DFT results

DFT-PBEsol predicts that In8N7Sb (P-4m2) has a heat of formation of 0.16 eV atom⁻¹.
MACE-MPA-0 (machine-learned potential) gives Ti6CSb (R-3) (remark: without LO-TO splitting) a highest phonon wavenumber at q = 0 (without LO–TO splitting) of 548 cm-1.
SevenNet-l3i5 (machine-learned potential) predicts that FeGe2 (P42/mnm) has a G_VRH of 25.04 GPa, an isotropic Young's modulus in the Voigt–Reuss–Hill (VRH) scheme of 67.86 GPa, an energy relative to the I4/mcm phase of 73.04 meV atom⁻¹ and a Poisson's ratio (Hill) of 0.355.
DFT-r2SCAN predicts that SnGe6Se3Te4 (R3m) (+1.5% biaxial strain in the (0001) plane) (remark: doubtful) has an electron effective mass of 0.19 m₀.